DFT results

compound	symmetry	case	method	remark	result
rhombohedral Li$_2$HCl(11$\bar{2}$0) surface	R$\bar{3}$m, #166	t$_{film}$ = 5.0 Å	DFT-LDA	-	calculated direct band gap 3.152 eV
monoclinic Pt-In compound PtIn$_5$	C2/m, #12	-	MS-B86bl	-	electronic density of states near the Fermi level (within about 0.4 eV) 0.239 states/eV per atom
Ru-Pt-Ni-Al compound RuPtNi$_2$Al$_2$	-	(110)-oriented film, roughly 8 Å in thickness, outermost Al sites occupied by Ge	DFT (PBEsol)	-	electronic density of states near the Fermi level (within about 0.2 eV) 0.941 states/eV per atom
Ir2ZnGa	P4/mmm	neutral Ir-on-Zn antisite, 32-atom cell, from the pure elements	r2SCAN meta-GGA	doubtful	ΔE$_f$ 2.06 eV